Au4InSnSb2 [I4/mmm], (100) surface, 14.1 Å film / PBEsol / surface energy 0.50 J/m²
SrIr4In6 [I-42m], (001) surface, 10.0 Å film / PET-OMat-S (machine-learned potential) / surface energy 1.13 J/m²
Hg3STe2 [Imm2], (010) face, 13.4-Å-thick slab / Stillinger-Weber (force field) / surface energy 0.45 J/m²
Zr2Ti3Si4 [P21/c], (010) surface, 6.8 Å film / TM (remark: doubtful: it includes the strain energy of another functional's geometry) / surface energy 2.77 J/m²
PtAuAgZn [P4mm], (110) face, 8.1-Å-thick slab / r2SCAN / surface energy 1.32 J/m²
MoSn5 [I4/mcm], (100) surface, 10.7 Å film / PET-OMat-S (machine-learned potential) / surface energy 0.58 J/m²
foordite (SnNb2O6), (001) face, 8.3-Å-thick slab / HSE06 / surface energy 0.63 J/m²
La2CuSi2 [C2/m], (010) face, 4.2-Å-thick slab / HISS (remark: doubtful: it includes the strain energy of another functional's geometry) / surface energy 1.16 J/m²
Sr2Ag2Ge [C2/c], (010) surface, 6.0 Å film / rev-vdW-DF2 (remark: doubtful: it includes the strain energy of another functional's geometry) / surface energy 0.82 J/m²
Y2Sb [Pnma], (001) face, 14.4-Å-thick slab / r2SCAN / surface energy 0.97 J/m²
Mg2CdZn2Te5 [I-4m2], (100) face, 4.4-Å-thick slab / HSE06 / surface energy 0.24 J/m²
BaMg2Zn2Ge2 [R-3m], (11-20) face, 4.5-Å-thick slab / PBEsol / surface energy 0.63 J/m²